Simulation summary

| Crystal | Case | Method | Remark | Result |
|---|---|---|---|---|
| bixbyite Dy2O3 | N atom occupying an O lattice site (NO) | hybrid DFT (HSE06) | - | d_min(N–Dy), q = -1 2.20 Å; displacement of N from the lattice site in charge state -1 0.02 Å |
| hydroxylated monoclinic HfO2 (-111) facet with 2.3 terminal OH and 2.3 μ-OH groups per nm² | surface O atom (bonded to 3 Hf, and to Sn of the adsorbate; 1.1 Å below the adsorbate-free surface's top heavy atom) beside reacted Sn(NMe2)4 (turned into C8H25N4Sn (with H from the slab, on Hf and O)), coverage 0.76 per nm² | r2SCAN on r2SCAN+rVV10 geometries | other products may be lower | ground-state QTAIM charge of O -1.35 e; net Bader charge of the core-ionized oxygen atom, core-hole charge included -0.83 e |